Simulation summary

rhombohedral Ba2Sr2Ca3 (#166), La substitutional on Ca (next to 3 Ba, 1 Ca and 4 Sr), 1 in 12 | r2SCAN+D3(BJ)-ATM | N(E) within ~0.4 eV of EF: 1.382 states/eV per atom